Computed values

Within RPBE ΔSCF on r2SCAN+rVV10 geometries, a surface Rh atom (bonded to 9 Rh, and to N of the adsorbate; 0.2 Å above the adsorbate-free surface's top heavy atom; one of 2 alike) beside intact adsorbed SiMe2(NMe2)2 on bare Rh(111) (coverage 1.01 per nm²) (remark: its lab check passed, but had no case like this) is found to have a core-level Rh 3d5/2 binding energy (from the Fermi level, calibrated to one measured line) of 307.02 eV and a core-level Rh 3d5/2 binding-energy shift (relative to the substrate's own line) of -0.20 eV.